DFT-r2SCAN gives intermetallic MnPt$_{3}$Ga$_{2}$ (C2/m) an average net Bader charge per Mn atom of 0.98 e, an average net Bader charge per Pt atom of -0.84 e and an average net Bader charge per Ga atom of 0.77 e.
DFT-r2SCAN predicts that RbBe$_{2}$P$_{3}$O$_{10}$ (C2/c) has an average net Bader charge per Rb atom of 0.92 e, an average net Bader charge per Be atom of 1.78 e, an average net Bader charge per P atom of 3.89 e and an average net Bader charge per O atom of -1.61 e.